Computed values

elementary step SiH<sub>2</sub>* + * → SiH* + H* on Ru(10-11) by r2SCAN+rVV10//rev-vdW-DF2 (remark: not checked against measurements) → reaction energy (each species adsorbed separately) -0.93 eV
surface reaction CHCHC_ads → CHC_ads + CH_ads over Co(0001) by rev-vdW-DF2 (remark: the barrier may be too low, as DFT didn't follow the whole path) → C-C distance in the transition state (breaking bond) 2.00 Å, magnitude of the transition state's imaginary frequency (rigid slab) 117 cm-1, net Bader charge on the adsorbate in the transition state -1.15 e, zero-point correction to the forward barrier -0.07 eV
c-BP, La at the B position (La<sub>B</sub>), using elemental reference phases for the atomic chemical potentials by HSE06 hybrid DFT (remark: not converged with the cell's size; a hybrid suits this metal reservoir poorly; not checked against measurements) → formation energy with Fermi level in mid gap 6.76 eV, most stable charge with Fermi level in mid gap 0.00 e, formation energy with Fermi level at valence band top (charge +1) 6.21 eV, formation energy with Fermi level at valence band top (charge 0) 6.76 eV
SiCl<sub>3</sub>/Rh(211) adsorption system by optB88-vdW//rev-vdW-DF2 (remark: the same calculation in rev-vdW-DF2 missed its lab check; some starts fell apart, so it may be short-lived) → formation energy (against HCl(g), SiH4(g) and H2(g)) -4.55 eV
reaction MoCp(CO)(NO)* → MoCp(CO)* + NO* on Mo(111) by harmonic transition-state theory on optB88-vdW//rev-vdW-DF2 (remark: the same calculation in rev-vdW-DF2 missed its lab check on barriers; the saddle has no imaginary mode on a rigid slab) → log10 of the forward rate constant in s⁻¹ (200 °C) 9.4, log10 of the forward rate constant in s⁻¹ (300 °C) 9.9, log10 of the forward rate constant in s⁻¹ (400 °C) 10.2, log10 of the backward rate constant in s⁻¹ (300 °C, per site at unit coverages) 9.5
TiSi (#62), C trapped at a vacancy of Si, C with 7 Ti and 2 Si neighbors, incl. vacancy formation, μ_C from CH<sub>4</sub> with H<sub>2</sub> released, μ_Si from pure Si by RPBE on rescaled r2SCAN geometries (remark: not checked against measurements) → solution energy (without zero-point energy) 3.44 eV, solution energy (with zero-point energy from r2SCAN) 2.84 eV
PdLi (#187), monocrystalline, zero surface specularity, mean over crystallographic orientations by r2SCAN + SOC + a Boltzmann size-effect model (remark: not checked against measurements; its bulk resistivity comes from a calculation that missed its lab check) → thin-film resistivity at 295 K (5 nm thick) 20.5 μΩ cm, thin-film resistivity at 295 K (10 nm thick) 13.2 μΩ cm, thin-film resistivity at 295 K (20 nm thick) 9.10 μΩ cm, thin-film resistivity at 295 K (50 nm thick) 6.36 μΩ cm
F-doped 180° (010) domain wall (F on the O site) in the polar orthorhombic Pca2_1 phase of HfO<sub>2</sub>, tetragonal mode preserved across the wall, polar layers in registry, charge state +1, defect at (0.25, 0.75, 0.25) in the nonpolar parent cell, 3-fold coordinated O site, one defect per 53 Å² of wall, wall motion with O remaining inside its cation tetrahedron by r2SCAN on r2SCAN+rVV10 geometries (remark: not checked against measurements) → barrier for the same area of wall without the defect 0.282 eV
one Al atom on free-standing monolayer 1H-WSe2 with two neighbouring Se vacancies in the upper face, at the transition state for passing through by r2SCAN+rVV10 → height above the sheet's mid-plane -2.34 Å, Bader charge of Al 1.90 e, Hirshfeld moment of Al 0.29 μB, net spin moment 1 μB, shortest Al-Se distance 2.25 Å, shortest Al-W distance 2.60 Å
Pt (#225), adsorbed atomic S on the (111) surface, unreconstructed vicinal (332), close-packed B-type steps (triangular microfacet), terrace width 12.8 Å, one S per 8.3 Å of step length, S in an fcc site at the step, bound to 2 step-edge and 1 terrace Pt by DFT (PBEsol) (remark: not checked against measurements) → energy relative to its best terrace site -0.18 eV
vacancy of Te beside a vacancy of Te across the layer in free-standing monolayer 2H-WTe2 by r2SCAN+rVV10 + SOC (remark: such values missed their lab check) → transition level above valence band (0/-1) 0.90 eV, transition level below conduction band (0/-1) -0.05 eV, transition level relative to the vacuum level (0/-1) -3.69 eV, transition level above valence band (-1/-2) 1.40 eV, transition level below conduction band (-1/-2) -0.54 eV, transition level relative to the vacuum level (-1/-2) -3.19 eV
GaP (#216), 90° Shockley partial, Burgers vector 1/6⟨112⟩, line along ⟨110⟩, glide plane (111), core structure: glide set, with the single-period reconstruction, dipole array with cores 19 Å apart by r2SCAN meta-GGA (remark: not checked against measurements; the cell has little or no gap, so it may not be converged) → smallest bond angle (at the P core) 97 degrees, largest bond angle (at the P core) 134 degrees
gaseous InH3(OMe2), name: (dimethyl ether)trihydridoindium by ωB97M-V//ωB97X-D3(BJ) → H 1s share of the orbital emptied by vertical ionization 67 %, In 5p share of the orbital emptied by vertical ionization 27 %, root-mean-square radius of the orbital emptied by vertical ionization 1.8 Å
amorphous SiO2 with 4.1 OH per nm², band of the O-H stretch of OH bonded to Si (2 modes per cell) at the reacting site before the step O-H* + Si(nPr)Cl3 → O-Si(nPr)Cl2* + HCl, 1.5 nm² cell by rev-vdW-DF2 (remark: not checked against measurements; one small patch, and a learned potential made the glass) → infrared intensity (per cell, field normal to the surface) 61 km/mol
conversion of surface-bound AlH(N(CH<sub>3</sub>)<sub>2</sub>) to surface-bound Al(N(CH<sub>3</sub>)<sub>2</sub>) plus one H adatom on the aluminum/nickel-terminated (110) face of NiAl by harmonic transition-state theory on optB88-vdW//rev-vdW-DF2 (remark: the same calculation in rev-vdW-DF2 missed its lab check on barriers) → log10 of the forward rate constant in s⁻¹ (200 °C) 10.2, log10 of the forward rate constant in s⁻¹ (300 °C) 10.9, log10 of the forward rate constant in s⁻¹ (400 °C) 11.5, log10 of the backward rate constant in s⁻¹ (300 °C, per site at unit coverages) 11.3
a-In–Ga–Zn–O with cation ratio In:Ga:Zn = 1:3:6, Zn atom (neighbours O at 1.89, 2.07 and 2.10 Å; nearest metal Ga at 2.79 Å; 1.72 Å from the defect) at an O vacancy (charge +1; the missing O was bonded to 1 Ga and 2 Zn; nearest metals Zn at 1.7 Å, Ga at 1.7 Å, Zn at 2.3 Å, Zn at 2.6 Å and Ga at 3.3 Å) by r2SCAN meta-GGA (remark: not checked against measurements; a learned potential made the glass; the isotropic part lacks core polarization; this form is never the stable one in HSE06) → isotropic ⁶⁷Zn hyperfine coupling 199 MHz, principal ⁶⁷Zn hyperfine value (smallest in size) 189 MHz, principal ⁶⁷Zn hyperfine value (middle in size) 193 MHz, principal ⁶⁷Zn hyperfine value (largest in size) 216 MHz